Computed values

lanthanum copper silicide LaCu3Si [I4mm, #107] by DFT (r2SCAN) => reflectance (450 nm) 50 %, reflectance (550 nm) 57 %, reflectance (633 nm) 62 %, reflectance (650 nm) 65 %
LaIn4 [Imma] by DFT (r2SCAN) => reflectance (450 nm) 65 %, reflectance (550 nm) 70 %, reflectance (633 nm) 72 %, reflectance (650 nm) 72 %
Pr-Ni-In compound PrNiIn [P-62m, #189] by DFT (r2SCAN) => reflectance (450 nm) 53 %, reflectance (550 nm) 56 %, reflectance (633 nm) 58 %, reflectance (650 nm) 57 %
Ba-Rh-Pt-Zn compound Ba2RhPtZn6 [Fm-3m, #225] by DFT (r2SCAN) => reflectance (450 nm) 45 %, reflectance (550 nm) 36 %, reflectance (633 nm) 35 %, reflectance (650 nm) 35 %
Ba-Pt-Zn compound Ba2PtZn2 [C2/m, #12] by DFT (r2SCAN) => reflectance (450 nm) 39 %, reflectance (550 nm) 51 %, reflectance (633 nm) 58 %, reflectance (650 nm) 58 %
calcium nickel aluminum silicide Ca3NiAl3Si2 [P-62m, #189] by DFT (r2SCAN) => reflectance (450 nm) 49 %, reflectance (550 nm) 57 %, reflectance (633 nm) 55 %, reflectance (650 nm) 53 %
Ti-V-Mn compound TiVMn2 [P4/mmm, #123] by DFT (r2SCAN) => reflectance (450 nm) 47 %, reflectance (550 nm) 48 %, reflectance (633 nm) 51 %, reflectance (650 nm) 51 %
La2Ni3ZnAs4 [P-4m2] by DFT (r2SCAN) => reflectance (450 nm) 46 %, reflectance (550 nm) 49 %, reflectance (633 nm) 48 %, reflectance (650 nm) 48 %
Ir-Pt-Au compound IrPt2Au [R-3m, #166] by DFT (r2SCAN) => reflectance (450 nm) 68 %, reflectance (550 nm) 72 %, reflectance (633 nm) 74 %, reflectance (650 nm) 74 %
Pd-Zn-In compound Pd3ZnIn2 [P4/mmm, #123] by DFT (r2SCAN) => reflectance (450 nm) 39 %, reflectance (550 nm) 42 %, reflectance (633 nm) 74 %, reflectance (650 nm) 78 %
barium rhodium silicide BaRh2Si2 [I4/mmm, #139] by DFT (r2SCAN) => reflectance (450 nm) 43 %, reflectance (550 nm) 42 %, reflectance (633 nm) 51 %, reflectance (650 nm) 52 %
Bi2SbSe4 [C2/m] by r²SCAN+rVV10 => reflectance (450 nm) 54 %, reflectance (550 nm) 50 %, reflectance (633 nm) 47 %, reflectance (650 nm) 46 %